DFT results

Q: What does r²SCAN+rVV10 give for Bi$_{3}$SeS$_{3}$ (space group P2$_{1}$/m) (anion: S)?
A: The hydrolysis reaction energy ΔE for H$_{2}$S generation is 0.32 eV per H₂O.

Q: What does r²SCAN give for tetragonal silicon disulfide (anion: S)?
A: The hydrolysis reaction energy ΔE for H$_{2}$S generation is -1.23 eV per H₂O.

Q: What does r²SCAN+rVV10 give for K$_{3}$Cu$_{8}$Te$_{2}$S$_{4}$ (space group C2/m) (anion: S)?
A: The hydrolysis reaction energy ΔE for H$_{2}$S generation is 0.38 eV per H₂O.

Task: estimate the HSE result for rock-salt MgS (space group Fm-3m) (anion: S).
Answer: hydrolysis reaction energy ΔE for H$_{2}$S generation -0.26 eV per H₂O